DFT results

Compound  Symmetry  System  Method  Result
beta-Si3N4  -  magnesium interstitial defect, q = +2  PBEsol  Mg–N distance to the 6 nearest N neighbors 2.39 Å
wurtzite AlN  P6_3mc, no. 186  magnesium replacing aluminum, q = -1  r²SCAN  Mg–N distance to the 3 nearest N neighbors 2.02 Å; Mg–N stretching force constant for the 3 nearest N neighbors 6.7 eV/Å²; 4th shortest Mg–N interatomic distance 2.05 Å; spring constant along the line from magnesium to the 4th closest nitrogen atom 5.5 eV/Å²